DFT results

* bare Ru(0001) slab, reaction MoO2Cl2 → MoO2Cl* + Cl* at a full inhibitor layer of (dimethylamino)trimethylsilane (bound by SiMe3(NMe2) → SiC5H14N* + ½ H2; 1.9 per nm²), 1.57 nm² cell: r2SCAN+rVV10 (remark: not checked against measurements; the inhibitors move aside, over an unknown barrier) E(adsorbed products) − E(separated reactants) -3.11 eV
* transfer of CH3NCH2 from adsorbed Mo(CH3NCH2) to the Mo(111) surface, leaving a Mo adatom: optB88-vdW//rev-vdW-DF2 (remark: this method puts whole depositions too far uphill) reaction energy at infinite separation of the adsorbed species -0.06 eV